{"formula": "gaseous MoBr2(CO)4⁻", "case": "doublet, anion of: dibromotetracarbonylmolybdenum", "xc": "ωB97X-D3(BJ)", "minimum bond angle θ(C–Mo–C) [deg]": 86, "widest C–Mo–C angle [deg]": 175}